VMoCu₁₀ [C2/m, #12] | MACE-MPA-0 (machine-learned potential) (remark: doubtful: the cell and its end members may not have kept one structure) | mixing energy relative to VCu₅ and MoCu₅ in the Cmmm structure -4.135 meV per atom
Ca2Mg3Ga [R-3m], neutral Ga-on-Mg antisite, 24-atom cell, from the pure elements | PBEsol | defect formation energy -0.65 eV
BaIn₂Po₄ [I422, #97] | PET-MAD-S 1.6 (machine-learned potential) | enthalpy of formation -0.76 eV atom⁻¹
YGeS [I4/mmm, #139] | HSE06 | near-Fermi-level density of states (DOS, window half-width ≈ 0.2 eV) 0.282 states/eV per atom
La₅GaTe₈ [I4̄, #82], neutral La vacancy defect (site 2 of 2), 28-atom supercell, referenced to the pure elements | LDA (remark: doubtful: it includes the strain energy of another functional's geometry) | defect formation energy 5.43 eV
Au5Ag2Al [Pbam] | HSE06 (remark: doubtful: it includes the strain energy of another functional's geometry) | enthalpy of formation -0.14 eV atom⁻¹
SrCaIn2Al2TeSe7 [P1] | r2SCAN | V/N 29.0 A^3/atom
TaOCl₂Br [C2/m, #12] | rVV10 | calculated largest eigenvalue gap in the neighborhood of the Fermi level 2.651 eV | calculated occupied-unoccupied gap 2.651 eV
ordered ZnGeSb₁.₅P₀.₅ [C2, #5] | rSCAN (remark: doubtful: it includes the strain energy of another functional's geometry) | enthalpy of formation -0.08 eV atom⁻¹
ErMn₂Ge₂ [I4/mmm, #139], (100) surface plane, 7.8 Å slab | r2SCAN (remark: doubtful: the cell isn't fully relaxed) | near-Fermi-level density of states (DOS, window half-width ≈ 0.2 eV) 0.950 states/eV per atom | spin polarisation of the electronic states near the Fermi level -46.02 % | largest on-site spin moment 3.947 μB
tetrataenite (NiFe), (110) surface plane, 8.7 Å slab | r2SCAN+rVV10 | near-Fermi-level density of states (DOS, window half-width ≈ 0.2 eV) 0.752 states/eV per atom | spin polarisation of the electronic states near the Fermi level -59.96 % | largest on-site spin moment 3.142 μB
CrB-type ScSi [Cmcm], Hf substituting for Sc, 1 in 14 | r2SCAN-L | near-Fermi-level density of states (DOS, window half-width ≈ 0.4 eV) 0.515 states/eV per atom
PtAgCu₂ [P4/mmm, #123] | EAM (force field) (remark: doubtful: it relaxed to a cell whose proportions differ from the given one's by over 8%; without LO-TO splitting) | top zone-centre optical mode 222 cm⁻¹
ZrTaW₄ [P6₃mc, #186] | r2SCAN | crystal density 15.56 g/cm3 | mean NN distance 2.788 Å | a-axis lattice constant 5.345 Å | c-axis length 8.692 Å | average distance between Ta and its 16 nearest neighbours 3.162 Å | average distance between Zr and its 16 nearest neighbours 3.162 Å
beta-ditantalum nitride | AM05 | near-Fermi-level density of states (DOS, window half-width ≈ 0.4 eV) 0.376 states/eV per atom
quadruple perovskite GdMn₄Cu₃O₁₂, neutral Cu antisite on the Mn site, 40 atoms per supercell | r2SCAN | near-Fermi-level density of states (DOS, window half-width ≈ 0.4 eV) 0.160 states/eV per atom | spin polarisation of the electronic states near the Fermi level 18.73 % | net spin magnetic moment per cell 42.83 μB | largest on-site spin moment 6.958 μB
K₂SiAs₂ [Ibam, #72], neutral Si vacancy defect, 30 atoms per supercell | r2SCAN | mean outward relaxation of the nearest neighbours around the defect -0.321 Å | maximum displacement of a host atom from its unrelaxed position 0.495 Å
CrNi₄ [I4/m, #87], (110) surface plane, 11.7 Å slab | optB88-vdW | near-Fermi-level density of states (DOS, window half-width ≈ 0.2 eV) 1.421 states/eV per atom
Zr₂NbPt₉ [P4/mmm, #123], neutral Nb antisite on the Pt site (site 4 of 4), 24-atom supercell, referenced to the pure elements | PBEsol | defect formation energy 0.26 eV
NaTl2AlF6 [Fm-3m], (110) surface, 5.9 Å film | PBEsol | surface energy γ 0.34 J/m2
FeAuZn [P4/nmm, #129] | PBEsol | near-Fermi-level density of states (DOS, window half-width ≈ 0.2 eV) 0.693 states/eV per atom | spin polarisation of the electronic states near the Fermi level -27.63 % | largest on-site spin moment 2.193 μB
Ti₂NbRh₃ [P4/mmm, #123], neutral Rh antisite on the Ti site, 24-atom supercell, referenced to the pure elements | PET-OMat-S (machine-learned potential) | defect formation energy 0.94 eV
NbS [P-3m1], Pd substituting for Nb, 1 in 18 | HSE06 | near-Fermi-level density of states (DOS, window half-width ≈ 0.4 eV) 0.414 states/eV per atom
La₈Rh₃Co [R3̄m, #166], Zr-on-La substitution (next to 3 Rh), 1 of 16 replaced | PBEsol | near-Fermi-level density of states (DOS, window half-width ≈ 0.4 eV) 1.005 states/eV per atom
CsCuF₃ [I4/mcm, #140] | HSE06 | B_0 29 GPa
KInCl₃ [R3̄, #148] | LDA (remark: doubtful: it includes the strain energy of another functional's geometry) | enthalpy of formation -1.56 eV atom⁻¹
Y₂ScZn [P4mm, #99], (110) surface plane, 4.8 Å slab | HISS | calculated band gap 0.00 eV
CsRbAuCl [R3m, #160], (112̄0) surface plane, 14.4 Å slab | PET-OMAD-S (machine-learned potential) | surface energy γ 0.17 J/m2
gillardite (H₆Cu₃NiO₆Cl₂), neutral O vacancy defect, 36 atoms per supercell | HSE06 (remark: doubtful) | calculated largest eigenvalue gap in the neighborhood of the Fermi level 1.575 eV
Pt₃PdTe₈ [C2/m, #12] | r2SCAN | near-Fermi-level density of states (DOS, window half-width ≈ 0.4 eV) 0.372 states/eV per atom
ScBiO₄ [P2/c, #13], (001) surface plane, 10.6 Å slab | HSE06 | VBM depth below vacuum 8.01 eV
LiHfPtAl [F4̄3m, #216], Cd-on-Al substitution, 1 of 8 replaced | PBEsol | substitutional energy 1.50 eV